Task: estimate the r2SCAN on HSE06 geometries result for the Zn<sub>In</sub>-H<sub>i</sub> complex in bixbyite indium sesquioxide (Ia-3) (charge +1, spin 1/2, on the In site with 6 O at a mean 2.19 Å, about C1 symmetry, nucleus: In with 6 O at 2.14 to 2.21 Å, 2.16 Å from the atom with the most spin).
Answer: quadrupole coupling eQVzz/h of ¹¹⁵In -79.0 MHz and net spin on the atom (in its Voronoi cell) -0.009 electrons